Computed values

Task: estimate the DFT-HSE06 result for a (100)-oriented surface of InRh₂La₂ [P4/mbm, No. 127] (7.6 Å thick).
Answer: WF 2.18 eV

Q: What does r2SCAN+D3(BJ) give for a 2D sheet of Mo₃NbS₄Se₄ [Cm, No. 8] (2 ML)?
A: The WF is 5.76 eV.